r2SCAN predicts that Fe2Mn3La3O12 (P1) has a net spin moment of 0.6 μ_B/atom. r2SCAN+rVV10 gives LaC3OI (P-3m1) a net spin moment of 0.0 μ_B/atom.